DFT results

B3LYP-D4/C-PCM run on aqueous scission of the silicon–germanium bond in Si(OH)₃-GeH₃ (a molecular model for SiGe) by HF in the presence of H₃O⁺, 3 additional explicit water molecules, 1 M preassociated etchant, associative pathway (remark: this method missed its lab check; ωB97M-V's barriers for Ge and SiGe are far above those from measured etch rates) finished: Gibbs free energy increase at 25 °C between the two points that define the ωB97M-V barrier = 88.0 kJ mol⁻¹
LAK on r2SCAN geometries run on GaSb (F-43m) with S on 1.56% of the Sb sites (2.7×10²⁰ cm⁻³), periodic array of neutral dopants, at the undoped r2SCAN+rVV10 lattice, no spin-orbit coupling (remark: not checked against measurements; the conduction band edge is ill-defined) finished: doping-induced shift of the lowest level of the split conduction band edge = -0.352 eV, spectral weight (split conduction band edge, lowest level) = 37 %, conduction band edge shift ΔEc on doping (second-lowest split level) = 0.057 eV, unfolded spectral weight of the second-lowest component of the split conduction band minimum = 53 %, energy shift upon doping of the third-lowest level of the split conduction band minimum = 0.357 eV, spectral weight of the third-lowest split conduction-band-edge level = 7 %